Computed values

1. alpha-Al2O3, V_O-C_Al, spin magnetic moments of 0 and 1 μB in charge states +1 and 0, respectively, metastable in charge state 0: HSE (remark: one charge is never the lowest (negative U)) (1+/0) charge transition level above the VBM 4.79 eV, (1+/0) charge transition level below the CBM 3.32 eV
2. wurtzite GaN, Zn_Ga-Be_Ga, spin-polarized, total moment 1 μB at charge state -1 and 0 μB at charge state -2: DD-r2SCAN (remark: the pair isn't bound at some charges) (1-/2-) charge transition level above the VBM 1.32 eV, (1-/2-) charge transition level below the CBM 2.37 eV
3. fluorite CaF2, La_Ca defect, spin magnetic moments of 1 and 0 μB in charge states 0 and -1, respectively, metastable in charge state 0: HSE (0/1-) charge transition level above the VBM 8.47 eV, (0/1-) charge transition level below the CBM 0.97 eV
4. ordered Hf0.5Zr0.5O2 in Pc, H_i-C_O, 2Hf+2Zr-coordinated O site (mean 2.19 Å), net spin polarization 1 μB in the 0 charge state and 0 μB in the -1 charge state, 0 state taken in its metastable configuration: HISS (remark: one charge is never the lowest (negative U); this method missed its lab check) (0/1-) charge transition level above the VBM 3.13 eV, (0/1-) charge transition level below the CBM 3.37 eV
5. monoclinic HfO2 in P21/c, Sc_Hf-F_O, global-minimum configuration found for each charge state: HSE (remark: not checked against measurements) (0/1-) charge transition level above the VBM 5.67 eV, pressure coefficient of ε(0/-1) − EV 14 meV/GPa, shift per unit pressure of the (0/-1) trap depth measured from the conduction band edge, EC − ET -14 meV/GPa
6. monoclinic ZrO2, Cd_Zr defect, spin-polarized, total moment 1 μB at charge state +1 and 0 μB at charge state 0: r²SCAN (remark: the same atoms are lower as another defect; the host itself traps this carrier about as well; this method missed its lab check) (1+/0) charge transition level above the VBM 0.08 eV, (1+/0) charge transition level below the CBM 4.07 eV
7. 4H-SiC, Ga_Si-B_Si, global-minimum configuration found for each charge state: HSE (remark: the pair may not be bound; not checked against measurements) (1-/2-) charge transition level above the VBM 1.06 eV, pressure coefficient of ε(-1/-2) − EV 3 meV/GPa, shift per unit pressure of the (-1/-2) trap depth measured from the conduction band edge, EC − ET 0 meV/GPa
8. W_Mo + H adatom pair in a suspended 2H-MoTe2 monolayer: r2SCAN+rVV10 + SOC (remark: the same atoms are lower as another defect; such values missed their lab check) (1+/0) charge transition level above the VBM 0.62 eV, (1+/0) charge transition level below the CBM 0.42 eV, position of the +1/0 defect transition level relative to E_vac -4.32 eV, (0/1-) charge transition level above the VBM 1.06 eV, (0/1-) charge transition level below the CBM -0.02 eV, position of the 0/-1 defect transition level relative to E_vac -3.89 eV
9. an adatom of Al on free-standing monolayer SnSe (puckered): HSE (remark: such values missed their lab check) (2+/1+) charge transition level above the VBM -0.13 eV, (2+/1+) charge transition level below the CBM 1.73 eV, position of the +2/+1 defect transition level relative to E_vac -4.91 eV, (1+/1-) charge transition level above the VBM 1.25 eV, (1+/1-) charge transition level below the CBM 0.35 eV, position of the +1/-1 defect transition level relative to E_vac -3.52 eV
10. Dy2O3 in Ia-3, interstitial Ti: HSE (remark: a lower state may be missing; not converged with the cell's size; less sure for a partly filled d or f shell; a charge may not be stable; the host's gap may be too narrow; this method missed its lab check) (1-/2-) charge transition level above the VBM 5.40 eV, (1-/2-) charge transition level below the CBM 0.06 eV
11. stibnite Sb2S3 in Pnma, P on Sb's site, on the 4c site with 6 S neighbours at a mean 2.84 Å: HSE (remark: a lower state may be missing; a charge may not be stable) (0/2-) charge transition level above the VBM 1.56 eV, (0/2-) charge transition level below the CBM 0.27 eV
12. ordered ZnSe0.25S0.75 in P-43m, C_Se defect, ordered alloy: r2SCAN with HSE06 band edges (remark: the host's gap may be too narrow) (2+/0) charge transition level above the VBM 0.38 eV, (2+/0) charge transition level below the CBM 2.65 eV, (0/1-) charge transition level above the VBM 0.83 eV, (0/1-) charge transition level below the CBM 2.21 eV, (1-/2-) charge transition level above the VBM 1.79 eV, (1-/2-) charge transition level below the CBM 1.24 eV
13. amorphous Si3N4 with one added Zr atom, average of the lowest-energy sites of the cells: r²SCAN (remark: not checked against measurements; a learned potential made the glass; the guest binds to a flaw of the glass in some cells) (4+/2+) charge transition level above the VBM 0.45 eV, (2+/0) charge transition level above the VBM 1.31 eV
14. anatase TiO2 in I41/amd, vacancy of Ti, net spin 1 μB at charge -1 and 0 μB at charge -2, in a metastable form at charge -1: r²SCAN (remark: one charge is never the lowest (negative U); this method missed its lab check) (1-/2-) charge transition level above the VBM 1.07 eV, (1-/2-) charge transition level below the CBM 1.45 eV
15. zincite (ZnO), N_O-Ga_Zn, global-minimum configuration found for each charge state: DD-r2SCAN (remark: not checked against measurements) (1+/0) charge transition level above the VBM 1.08 eV, pressure coefficient of ε(+1/0) − EV -17 meV/GPa, shift per unit pressure of the (+1/0) trap depth measured from the conduction band edge, EC − ET 32 meV/GPa
16. triclinic ordered GeSe0.75S0.25 in P-1, germanium-site erbium, ordered alloy, Wyckoff position 2i with 1 S and 2 Se neighbors at an average distance of 2.53 Å: DD-RSH-CAM + a hydrogenic model with r2SCAN's band mass (remark: this method missed its lab check; 4f levels left out) (1+/0) charge transition level above the VBM 1.40 eV, (1+/0) charge transition level below the CBM 0.01 eV
17. InAlP2 in P-4m2, Br on P's site: r2SCAN with HSE06 band edges (2+/0) charge transition level above the VBM 1.54 eV, (2+/0) charge transition level below the CBM 0.72 eV
18. cubic ordered Ga0.875Al0.125As in F-43m, aluminum-site bismuth, ordered alloy: r2SCAN with HSE06 band edges (remark: spin-orbit coupling matters here, and is left out) (2+/1+) charge transition level above the VBM 0.30 eV, (2+/1+) charge transition level below the CBM 1.18 eV, (1+/0) charge transition level above the VBM 0.87 eV, (1+/0) charge transition level below the CBM 0.61 eV
19. tetragonal SrTiO3, Hg_Ti defect, spin-polarized, total moment 0 μB at charge state +2 and 1 μB at charge state +1: DD-r2SCAN (remark: one charge is never the lowest (negative U); depends on the cell's size; may include a distortion of the host itself) (2+/1+) charge transition level above the VBM 1.28 eV, (2+/1+) charge transition level below the CBM 2.47 eV
20. wurtzite CdSe in P63mc, K_Cd defect: r2SCAN+rVV10 with HSE06 band edges + a polaron self-interaction correction (remark: spin-orbit coupling matters here, and is left out; this method missed its lab check) (0/1-) charge transition level above the VBM 0.52 eV, (0/1-) charge transition level below the CBM 1.06 eV
21. ordered Mg0.75Cd0.25Te in P-43m, Pt_Cd defect, ordered alloy: r2SCAN+rVV10 with HSE06 band edges (remark: spin-orbit coupling matters here, and is left out; less sure for a partly filled d or f shell; the host's gap may be too narrow) (1+/0) charge transition level above the VBM 0.71 eV, (1+/0) charge transition level below the CBM 2.04 eV, (0/1-) charge transition level above the VBM 1.67 eV, (0/1-) charge transition level below the CBM 1.08 eV, (1-/2-) charge transition level above the VBM 2.35 eV, (1-/2-) charge transition level below the CBM 0.40 eV
22. wurtzite AlN in P63mc, Sc on Al's site next to Zr on Al's site, in its lowest form at each charge: r²SCAN (remark: its two charges lie on unlike sites or axes; not checked against measurements) (1+/0) charge transition level above the VBM 3.75 eV, pressure coefficient of ε(+1/0) − EV 11 meV/GPa, shift per unit pressure of the (+1/0) trap depth measured from the conduction band edge, EC − ET 31 meV/GPa
23. Si2CN4 in Aea2, Cu_i defect: DD-RSH-CAM (remark: a lower state may be missing; less sure for a partly filled d or f shell; a charge may not be stable; an unsure finite-size correction; the carriers may be the host's own; this method missed its lab check) (3-/5-) charge transition level above the VBM 7.44 eV, (3-/5-) charge transition level below the CBM 0.02 eV
24. interstitial oxygen in low-density amorphous InGaZnO4 (5.53 g/cm³), at a site where it rests at charge 0 as a peroxide ion, with O bonded to Zn at 1.89 Å, In at 2.10 Å, and O bonded to Ga at 1.88 Å, Zn at 2.13 Å: HSE (remark: a learned potential made the glass; not checked against measurements, and a related check on crystals missed; one site in one model) (0/2-) charge transition level above the VBM 1.33 eV